First-principles data

- SrRhO3 [I4/mcm]: DFT-r2SCAN average Bader volume per Sr atom 15.3 Å3, average Bader volume per Rh atom 10.6 Å3, average Bader volume per O atom 11.6 Å3
- K2TlCu2Cl6 [No. 2]: r2SCAN+rVV10 volume magnetization μ_0M 0.039 T, degree of spin polarisation at the Fermi energy -100 %
- Cs2CdCr4O14·2H2O [No. 2]: r2SCAN shifted to the HSE06 gap refractive index at 589 nm in a direction 39° from the a axis 1.88, index of refraction at 589 nm for light polarized 19° from the c-axis 1.95, principal refractive index at 589 nm (27° from b) 1.99
- Y3Ni2Ga7 [No. 65]: DFT-r2SCAN second-order elastic constant C11 188 GPa, second-order elastic constant C12 67.4 GPa, second-order elastic constant C13 29.2 GPa, second-order elastic constant C22 172 GPa, second-order elastic constant C23 63.0 GPa, second-order elastic constant C33 172 GPa
- C16H14N4O2S [P-1]: r2SCAN+rVV10 hull distance 274 meV per atom, atomization energy per atom 5.03 eV atom⁻¹, mass per unit volume 1.57 g/cc
- Pd8In2Bi [No. 12]: DFT-r2SCAN reflectivity for light of wavelength 450 nm 52 %, reflectivity for light of wavelength 550 nm 56 %, reflectivity for light of wavelength 633 nm 60 %, reflectivity for light of wavelength 650 nm 60 %
- WMo2Te6 [No. 187]: DFT-HSE06 calculated E_g^dir 1.31 eV, calculated energy gap including spin-orbit interaction 0.91 eV, calculated E_g^dir (with SOC) 0.95 eV
- NaTlAgCl3 [No. 11]: r2SCAN+rVV10 electron effective mass 0.80 m_0